Simulation summary

Sr5N2S2 in C2/m, (010) surface, 9.7 Å film by DFT-r2SCAN -> ionization energy 3.0 eV
NiV₂S₄ in P1̄ by r2SCAN-L -> density of states within about 0.4 eV of the Fermi level 0.721 states/eV per atom